Calculated properties

Sb4Se3Te3 (Cm), P substituting for Te (site 2 of 3), 1 in 9; rVV10; substitution energy E_sub 0.88 eV
GaIn3SeS3 (No. 6), indium-site tin (Sn_{In}) (next to 1 In and 3 S), 1 in 12; r²SCAN+rVV10 (remark: doubtful: the cells may be in different spin or electronic states, so their differences needn't come from the stated change); substitution energy E_sub 1.35 eV
AuBe12 (No. 139), gold-site cadmium (Cd_{Au}), 1 in 4; PBEsol; substitution energy E_sub 1.40 eV
AgPd5Si (No. 123), silver-site magnesium (Mg_{Ag}), 1 in 4; r²SCAN+SOC (remark: doubtful: it includes the strain energy of another functional's geometry); substitution energy E_sub -1.67 eV
serrabrancaite (H2MnPO5), oxygen-site sulfur (S_{O}) (next to 1 P), 1 in 20; r²SCAN (remark: not the ground state); substitution energy E_sub 3.38 eV
Fe7InN2 (Fm-3m), Ga substituting for In, 1 in 4; r²SCAN; substitution energy E_sub -0.65 eV
Al3Co2 (No. 139), cobalt-site manganese (Mn_{Co}), 1 in 10; HSE06; substitution energy E_sub 1.23 eV
MoN (P63/mmc), Ga substituting for Mo (site 1 of 2), 1 in 16; MACE-MPA-0 (machine-learned potential); substitution energy E_sub 1.78 eV
MoTa2Si2C5 (No. 156), silicon-site aluminum (Al_{Si}) (site 1 of 2), 1 in 8; r²SCAN+SOC (remark: doubtful: it includes the strain energy of another functional's geometry); substitution energy E_sub -0.55 eV
NiVP (No. 189), nickel-site iron (Fe_{Ni}), 1 in 9; MACE-MPA-0 (machine-learned potential); substitution energy E_sub -0.09 eV
NiCo3As3S5 (No. 146), cobalt-site zinc (Zn_{Co}), 1 in 6; GAM (remark: doubtful: it includes the strain energy of another functional's geometry); substitution energy E_sub -0.21 eV
Sn3TaS4Se4 (No. 6), selenium-site arsenic (As_{Se}) (site 1 of 3), 1 in 8; rVV10; substitution energy E_sub 0.95 eV